Hg3Zn3Se3STe2 (Cm)
functional: PBEsol
Hg3Zn3Se4Te2–Hg3Zn3S4Te2 mixing energy (Cm endmembers as reference): -3.531 meV per atom